When tetragonal Ta2Ir2InSb (space group I-42d) is calculated with DFT-HSE06, the calculated bandgap energy is 1.4 eV.
We ran DFT-r2SCAN on tetragonal ScMgSn2 (space group I4/mmm) and found that its mean atomic volume is 23 Å^3/atom.
When rhombohedral SrCa6Mg (space group R-3m) is calculated with DFT-r2SCAN, the mean atomic volume is 42 Å^3/atom.
When orthorhombic SrMg14NiO16 (space group Pmmm) is calculated with r2SCAN+U shifted to the HSE06 gap, the E_onset (direct absorption, α = 1/μm) is 5.01 eV, the calculated absorption edge offset above Eg is 0.27 eV, the E_onset (direct absorption, α = 10/μm) is 5.51 eV, the direct optical absorption coefficient α at λ = 589 nm is 0.00 per μm and the photovoltaic efficiency limit of a 0.5 μm film from direct optical transitions is 0.0 %.